* HgIr7 (Fm-3m), -1.5% biaxial strain in the (111) plane: r²SCAN V/N 14.7 Å3/atom
* CuAuPd6 (P4/mmm): PBEsol+DMFT largest local d moment surviving at long times in the paramagnet 0.122 μ_B, largest equal-time local magnetic moment of any d shell 0.704 μ_B, effective mass enhancement 1.176
* Zn3Mg2Se2O3 (P1): GGA-PBEsol V/N 15.6 Å3/atom
* LaYSbBi (R3m): GGA-PBEsol C13 46.15 GPa, C33 83.23 GPa, C44 49.13 GPa, Voigt-Reuss-Hill Poisson ratio ν_VRH 0.272, longitudinal sound speed in the polycrystalline material 3.719 km/s, transverse wave speed cT in a polycrystalline solid 2.080 km/s
* Zr2N2Te (P-3m1): HSE density of states N(E) averaged over approximately EF ± 0.2 eV 0.072 states/eV per atom
* LuY2La3O9 (P3m1), -2.25% biaxial strain in the (10-10) plane: GGA-PBEsol conduction-band effective mass 1.88 m_e
* Cu6NiGe (P-6m2): HSE density of states N(E) averaged over approximately EF ± 0.2 eV 0.236 states/eV per atom
* Al4Cu5Pt (P3m1): SevenNet-l3i5 (machine-learned potential) C44 37.15 GPa, Voigt-Reuss-Hill Poisson ratio ν_VRH 0.359, longitudinal sound speed in the polycrystalline material 4.893 km/s, transverse wave speed cT in a polycrystalline solid 2.292 km/s, Debye temperature from elastic constants 320.1 K
* InCuPdZr (P4/nmm): r²SCAN density of states N(E) averaged over approximately EF ± 0.4 eV 0.360 states/eV per atom
* SrNaSbCl6 (P312): r²SCAN C13 13.44 GPa, C33 22.42 GPa, C44 8.40 GPa, Voigt-Reuss-Hill Poisson ratio ν_VRH 0.323, longitudinal sound speed in the polycrystalline material 3.300 km/s, transverse wave speed cT in a polycrystalline solid 1.688 km/s
* Ni2Ge (P-62m), +2% biaxial strain in the (0001) plane, other dimensions held: SG4 density of states N(E) averaged over approximately EF ± 0.2 eV 0.426 states/eV per atom
* Ag2B2S3Se (P1), P1 order with 40% unlike pairs: HSE (remark: doubtful: a label or description may not fit the structure that was computed) calculated VBM–CBM gap 2.85 eV
* TiHfP (P-62m), +1% uniaxial strain along [11-20]: PET-MAD-S 1.6 (machine-learned potential) V/N 16.1 Å3/atom
* NbRb3CO8 (Cm): DD-r²SCANH calculated smallest valence-to-conduction band gap at the same k-point 8.190 eV
* Ir4FeLa2Si3 (P-4m2): GGA-PBEsol (remark: not the ground state) magnetic moment 0.22 Bohr magnetons per atom
* Ga5CoHf (P4/mmm): HISS density of states N(E) averaged over approximately EF ± 0.2 eV 0.280 states/eV per atom